First-principles data

r²SCAN+rVV10 predicts that the C2H3CuN4S(101) surface (No. 14) (H (out of NH) termination above H (out of NH), C (out of CHS), HS (out of CHS), N (out of NH), CuCN, N, N (out of NH) and NH, from the bulk band edges) has an ionization potential of 4.40 eV. DFT-r2SCAN predicts that the Cu4TiTe4(001) surface (No. 121) (Cu termination above 2 Te, from the bulk band edges) has an ionization potential of 4.30 eV. r²SCAN+U predicts that the YCo3O6(10-1) surface (No. 12) (3 O termination above YCo3, from the bulk band edges) has an ionization potential of 5.85 eV. DFT-HSE06 gives the (010) surface of SrVO2(PO4) (P21/c) (ending in O over Sr, O and O, from the bulk band edges) an ionization potential of 7.79 eV. DFT-HSE06 predicts that the (100) surface of BaSiO3 (P212121) (ending in SiO over Ba2O4, from the bulk band edges) has an ionization potential of 6.99 eV. DFT-HSE06 predicts that the Na3NiH5(111) surface (No. 63) (Na termination above Na, from the bulk band edges) has an ionization potential of 2.76 eV. DFT-HSE06 gives the LaRhS3(101) surface (No. 62) (S termination above La, from the bulk band edges) an ionization potential of 5.58 eV. DFT-HSE06 gives the In3AlO6(11-20) surface (No. 148) (a half-occupied layer of O termination above In and 2 O, from the bulk band edges) an ionization potential of 7.55 eV. DFT-HSE06 predicts that the ternary skutterudite Rh2Ge3Se3(10-11) surface (No. 148) (a half-occupied layer of Ge2Se2 termination above GeSe2, Ge, 4 Rh, Ge, GeSe2, Ge2Se2 and GeSe2, from the bulk band edges) has an ionization potential of 5.07 eV. DFT-r2SCAN predicts that the Ba2P2TeO9(001) surface (No. 2) (O termination above Ba, from the bulk band edges) has an ionization potential of 6.34 eV. DFT-r2SCAN predicts that the Ba(BF4)2(001) surface (No. 12) (2 F termination above B, from the bulk band edges) has an ionization potential of 10.32 eV. DFT-r2SCAN gives the (110) surface of Cu3N (Pm-3m) (ending in 2 Cu over CuN, from the bulk band edges) an ionization potential of 4.51 eV.